According to r²SCAN on PBEsol geometries, Pd on Au's site at the 1/2⟨110⟩ 60° dislocation in cubic Au (#225) (slip vector 1/2⟨110⟩ on (111), line sense along ⟨110⟩, one defect per 8.7 Å of dislocation length) (remark: this method missed its lab check in other metals; only the best place tried, as it's hardly bound or is repelled) has a defect–dislocation interaction energy, with attraction counted as positive of 0.02 eV. At the RPBE on PBEsol geometries level, S on Ru's site at the basal ⟨a⟩ edge dislocation in hexagonal Ru (#194) (1/3⟨11-20⟩(0001) slip system, line direction ξ = ⟨1-100⟩, 1 defect per 9.3 Å of line length) (remark: the same calculation in r2SCAN missed its lab check in other metals) shows a defect–dislocation interaction energy, with attraction counted as positive of 2.65 eV. According to dielectric-dependent r²SCAN hybrid on r²SCAN geometries, Al on Ga's site at the As core of the 30° Shockley partial in cubic GaAs (#216) (Burgers vector 1/6⟨112⟩, line along ⟨110⟩, glide plane (111), core structure: glide set, with its core atoms paired along the line, one defect per 16.0 Å of line) (remark: the same calculation in r2SCAN missed its lab check in Si; only the best place tried, as it's hardly bound or is repelled) has a defect–dislocation binding energy for q = 0, positive for attraction of 0.02 eV. According to r2SCAN, interstitial B at the C core of the basal 90° Shockley partial in hexagonal SiC (#186) (4H polytype, Burgers vector 1/3⟨1-100⟩, line along ⟨11-20⟩, glide plane (0001), core structure: glide set, with the double-period reconstruction, one defect per 12.3 Å of line) (remark: this method missed its lab check in Si; the core shifts or is rebuilt, so it depends on the defects' spacing) has an Eb to the dislocation (Eb > 0 attractive), EF − E_VBM = 0.48 eV of 4.03 eV and an Eb to the dislocation (Eb > 0 attractive), EF − E_VBM = 2.4 eV of 7.16 eV. According to r2SCAN, Ge on P's site at the In core of the 30° Shockley partial in cubic InP (#216) (Burgers vector 1/6⟨112⟩, line along ⟨110⟩, glide plane (111), core structure: glide set, with its core atoms paired along the line, one defect per 16.7 Å of line) (remark: this method missed its lab check in Si; includes the potential of a charged line, which depends on the cell) has an Eb to the dislocation (Eb > 0 attractive), EF − E_VBM = 0.56 eV of 0.69 eV and an Eb to the dislocation (Eb > 0 attractive), EF − E_VBM = 1.01 eV of 0.19 eV. According to r2SCAN, C on N's site at the threading screw (c-type) dislocation in hexagonal AlN (#186) (screw dislocation, b = [0001], line parallel to b, lowest-energy core configuration found, 1 defect per 10.0 Å of dislocation length) (remark: this method missed its lab check in Si) has a defect–dislocation binding energy for q = -1, positive for attraction of 1.54 eV, a defect–dislocation binding energy for q = +1, positive for attraction of 4.42 eV and a defect–dislocation binding energy for q = 0, positive for attraction of 2.14 eV. At the dielectric-dependent r²SCAN hybrid on r²SCAN geometries level, interstitial H at the Al core of the 30° Shockley partial in AlSb (F-43m) (Burgers vector 1/6⟨112⟩, line along ⟨110⟩, glide plane (111), core structure: glide set, with its core atoms paired along the line, one defect per 17.5 Å of line) (remark: the same calculation in r2SCAN missed its lab check in Si; includes the potential of a charged line, which depends on the cell) shows a dislocation binding energy with the Fermi level at the middle of the band gap, positive if attractive, defect charge -1 in the bulk and +1 at the dislocation core of 1.36 eV. At the PBEsol level, interstitial Cl at the 1/2⟨111⟩ edge dislocation in cubic Nb (#229) (slip vector 1/2⟨111⟩ on (110), line sense along ⟨112⟩, one defect per 8.0 Å of dislocation length) (remark: the same calculation in r2SCAN missed its lab check in other metals) shows a defect–dislocation interaction energy, with attraction counted as positive of 1.23 eV. According to RPBE on PBEsol geometries, Ar on Rh's site at the 1/2⟨110⟩ edge dislocation in cubic Rh (#225) (slip vector 1/2⟨110⟩ on (111), line sense along ⟨112⟩, one defect per 9.3 Å of dislocation length) (remark: the same calculation in r2SCAN missed its lab check in other metals) has a defect–dislocation interaction energy, with attraction counted as positive of 1.43 eV. According to PBEsol, Ar on Ta's site at the ⟨100⟩ edge dislocation in cubic Ta (#229) (dislocation with b = ⟨100⟩ lying along ⟨011⟩ in the (011) slip plane, defect–image distance 9.3 Å along the line) (remark: the same calculation in r2SCAN missed its lab check) has a defect–dislocation interaction energy, with attraction counted as positive of 2.15 eV. At the dielectric-dependent r²SCAN hybrid on r²SCAN geometries level, N on Si's site at the 90° Shockley partial in cubic Si (#227) (Burgers vector 1/6⟨112⟩, line along ⟨110⟩, glide plane (111), core structure: glide set, with the single-period reconstruction, one defect per 15.4 Å of line) (remark: the same calculation in r2SCAN missed its lab check; the clean core has a lower form, which was corrected for) shows a defect–dislocation binding energy for q = 0, positive for attraction of 1.34 eV. At the dielectric-dependent r²SCAN hybrid on r²SCAN geometries level, interstitial Na at the Cd core of the 30° Shockley partial in cubic CdTe (#216) (Burgers vector 1/6⟨112⟩, line along ⟨110⟩, glide plane (111), core structure: glide set, unreconstructed, one defect per 18.5 Å of line) (remark: the same calculation in r2SCAN missed its lab check in Si; only the best place tried, as it's hardly bound or is repelled; includes the potential of a charged line, which depends on the cell) shows a defect–dislocation binding energy for q = +1, positive for attraction of -0.10 eV. At the HSE06 on r²SCAN geometries level, In on Ga's site at the Ga core of the 30° Shockley partial in cubic GaP (#216) (Burgers vector 1/6⟨112⟩, line along ⟨110⟩, glide plane (111), core structure: glide set, with its core atoms paired along the line, one defect per 15.4 Å of line) (remark: the same calculation in r2SCAN missed its lab check in Si) shows an Eb to the dislocation (Eb > 0 attractive), EF − E_VBM = 0.71 eV of 0.24 eV and an Eb to the dislocation (Eb > 0 attractive), EF − E_VBM = 1.96 eV of 0.23 eV. According to r2SCAN, Hg on Zn's site at the threading screw (c-type) dislocation in hexagonal ZnO (#186) (screw dislocation, b = [0001], line parallel to b, lowest-energy core configuration found, 1 defect per 10.4 Å of dislocation length) (remark: this method missed its lab check in Si) has a defect–dislocation binding energy for q = 0, positive for attraction of 1.27 eV. According to r2SCAN, interstitial Zn at the As core of the 90° Shockley partial in cubic AlAs (#216) (Burgers vector 1/6⟨112⟩, line along ⟨110⟩, glide plane (111), core structure: glide set, with the double-period reconstruction, one defect per 16.1 Å of line) (remark: this method missed its lab check in Si; the core shifts or is rebuilt, so it depends on the defects' spacing) has a defect–dislocation binding energy for q = 0, positive for attraction of 1.98 eV. At the r²SCAN on PBEsol geometries level, V on Ir's site at the 1/2⟨110⟩ 60° dislocation in cubic Ir (#225) (slip vector 1/2⟨110⟩ on (111), line sense along ⟨110⟩, one defect per 8.1 Å of dislocation length) (remark: this method missed its lab check in other metals) shows a defect–dislocation interaction energy, with attraction counted as positive of 0.25 eV. At the HSE06 on r²SCAN geometries level, W on Ge's site at the 90° Shockley partial in cubic Ge (#227) (Burgers vector 1/6⟨112⟩, line along ⟨110⟩, glide plane (111), core structure: glide set, with the double-period reconstruction, one defect per 16.1 Å of line) (remark: the same calculation in r2SCAN missed its lab check in Si; an electronic state is unsure) shows an Eb to the dislocation (Eb > 0 attractive), EF − E_VBM = 0.04 eV of 0.75 eV and an Eb to the dislocation (Eb > 0 attractive), EF − E_VBM = 0.61 eV of 1.40 eV. According to r2SCAN, interstitial Zn at the Ga core of the 30° Shockley partial in GaSb (F-43m) (Burgers vector 1/6⟨112⟩, line along ⟨110⟩, glide plane (111), core structure: glide set, with its core atoms paired along the line, one defect per 17.3 Å of line) (remark: this method missed its lab check in Si) has an Eb to the dislocation (Eb > 0 attractive), EF − E_VBM = 0.09 eV of 0.76 eV and an Eb to the dislocation (Eb > 0 attractive), EF − E_VBM = 0.36 eV of 0.76 eV. At the r2SCAN level, N on B's site at the perfect screw dislocation in BN (F-43m) (Burgers vector 1/2⟨110⟩, line along ⟨110⟩, lowest core structure found, one defect per 10.2 Å of line) (remark: this method missed its lab check in Si) shows a dislocation binding energy with the Fermi level at the middle of the band gap, positive if attractive, defect charge 0 in the bulk and -1 at the dislocation core of 4.72 eV, a defect–dislocation binding energy for q = 0, positive for attraction of 4.49 eV, a defect–dislocation binding energy for q = -1, positive for attraction of 6.20 eV and a defect–dislocation binding energy for q = -2, positive for attraction of 7.39 eV. According to dielectric-dependent r²SCAN hybrid on r²SCAN geometries, Li on Zn's site at the S core of the 30° Shockley partial in cubic ZnS (#216) (Burgers vector 1/6⟨112⟩, line along ⟨110⟩, glide plane (111), core structure: glide set, unreconstructed, one defect per 15.2 Å of line) (remark: the same calculation in r2SCAN missed its lab check in Si; only the best place tried, as it's hardly bound or is repelled; the clean core has a lower form, which was corrected for; includes the potential of a charged line, which depends on the cell) has a dislocation binding energy with the Fermi level at the middle of the band gap, positive if attractive, defect charge -1 in the bulk and +1 at the dislocation core of -0.10 eV. According to r2SCAN, interstitial H at the Te core of the 30° Shockley partial in cubic ZnTe (#216) (dislocation with b = 1/6⟨112⟩ and u = ⟨110⟩ on the (111) slip plane, lowest-energy core found, one defect per 17.3 Å of dislocation) (remark: this method missed its lab check in Si; includes the potential of a charged line, which depends on the cell) has an Eb to the dislocation (Eb > 0 attractive), EF − E_VBM = 0.44 eV of 1.39 eV and an Eb to the dislocation (Eb > 0 attractive), EF − E_VBM = 1.64 eV of 0.13 eV.